DFT results

formula, case, method, remark, isotropic ⁷⁵As hyperfine coupling a [MHz], axial ⁷⁵As hyperfine coupling b (A∥ = a + 2b) [MHz]
zinc-blende GaAs, "defect pair of a vacant Ga site and B replacing Ga (VGa–BGa), charge -1, spin 1, about Cs symmetry, nucleus: As with 3 Ga at 2.44 to 2.46 Å, 3.78 Å from the atom with the most spin, mean of 2 alike", HSE, the isotropic part lacks core polarization; in a test radical the isotropic part was over 25% off the all-electron value, 227, 60.1